Calculations on cyclo[CCH(O)CH$_{2}$CH$_{2}$CCHCH$_{2}$CH$_{2}$]* → cyclo[CCH(O)CH$_{2}$CH$_{2}$CCHCH$_{2}$CH]* + H* on Rh(111) with rev-vdW-DF2 yield a d(C–H) at the transition state for the bond being cleaved of 1.53 Å, a magnitude of the imaginary frequency at the transition state in the rigid-slab approximation of 843 cm^-1, a q$_{ads}$(TS), net Bader charge of -0.68 e and a ZPE correction to E$_{a}$,fwd of -0.12 eV.